Simulation summary

Task: estimate the HSE06 (relaxed in HSE06) result for an interstitial N2 molecule in amorphous In-Ga-Zn oxide (In:Ga:Zn = 10:1:1) (at a site beside a void where it rests at charge 0 as an N2 molecule, with N bonded to no metal, and N bonded to Zn at 2.32 Å, Fermi level at the conduction band minimum, against N2 gas) (remark: a learned potential made the glass; not checked against measurements; without dispersion; one site in one model).
Answer: ΔE_f (charge 0) 2.01 eV

Q: What does optB88-vdW//r2SCAN+rVV10 give for the reaction [C5H14NSi]* + Ta(NtBu)(NMe2)3 → NMe2* + [C5H14NSi]Ta(NtBu)(NMe2)2* (Ta(NtBu)(NMe2)3 = (tert-butylimido)tris(dimethylamido)tantalum) at a full inhibitor layer of (dimethylamino)trimethylsilane (bound by SiMe3(NMe2) → SiC5H14N* + ½ H2; 2.0 per nm²) on W(110) (clean surface) (1.48 nm² cell) (remark: not checked against measurements; from a constrained structure, not a true saddle)?
A: The apparent activation energy relative to the separated reactants is 1.83 eV and the activation barrier relative to the adsorbed state is 2.81 eV.

Q: What does rev-vdW-DF2//r2SCAN+rVV10 give for AlMe3 adsorbed on β-Si3N4(0001) with 6.0 NH2 and 6.0 NH per nm² (coverage 0.67 per nm², intact) (remark: not checked against measurements; counts from the monomer, though the vapour can be largely dimers)?
A: The binding energy to the surface (negative if bound) is -1.29 eV.

Task: estimate the r²SCAN result for the vacancy–B complex (V_C–B_C) in 4H-SiC (4H polytype, charge -1, on the C site with 4 Si at 1.89 Å).
Answer: average Bader charge of 2 C atoms 3.3 Å from the defect center -2.63 e, q_Bader(Si) for one atom 3.3 Å from the defect center 2.49 e, q_Bader(C) for one atom 3.5 Å from the defect center -2.73 e and q_Bader(C) for one atom 4.4 Å from the defect center -2.66 e

Q: What does PBEsol + Boltzmann transport with a constant mean free path give for CaAuCd (space group Pnma) (r2SCAN structure, axes b < a < c) (remark: the same calculation in r2SCAN missed its lab check)?
A: The 295 K Hall concentration (unsigned, from the mean Hall coefficient) is 8.08 ×10²² cm⁻³ and the μ_H/λ at 295 K (mean free path λ in nm) is 0.463 cm2/V·s.

Task: estimate the harmonic transition-state theory on optB88-vdW//rev-vdW-DF2 result for BNB* → BN* + B* on Mo(110) (remark: the same calculation in rev-vdW-DF2 missed its lab check on barriers).
Answer: log10 of the forward rate coefficient in s⁻¹ at 200 °C 0.4, log10 of the forward rate coefficient in s⁻¹ at 300 °C 2.6, log10 of the forward rate coefficient in s⁻¹ at 400 °C 4.1 and log10 of the reverse rate coefficient in s⁻¹ per surface site at 300 °C, for unit coverages of the reacting species 3.5

Q: What does PBEsol (partly with r2SCAN force constants) + T-matrix and Boltzmann transport give for Ga on Al's site in zinc-blende AlAs (space group F-43m) (neutral, 1e20 defects/cm³) (remark: the same calculation in r2SCAN missed its lab check)?
A: The lattice thermal conductivity κ_L at 300 K for a boundary mean free path of 20 nm is 7.42 W/m-K, the lattice thermal conductivity κ_L at 300 K for a boundary mean free path of 100 nm is 17.1 W/m-K and the lattice thermal conductivity κ_L at 300 K for a boundary mean free path of 1000 nm is 33.5 W/m-K.

Q: What does HSE06 (relaxed in HSE06) give for the N_O defect in a-In-Ga-Zn-O with a cation ratio of In:Ga:Zn = 1:2:1 (at an O site originally bonded to Ga at 1.85 Å, Ga at 1.86 Å, In at 2.22 Å, Fermi level at the conduction band minimum, against ½N2 and ½O2) (remark: a learned potential made the glass; not checked against measurements, and a related check on crystals missed; one site in one model; includes a lasting rearrangement of the glass)?
A: The ΔE_f (charge +1) is 5.67 eV and the ΔE_f (charge -1) is 3.69 eV.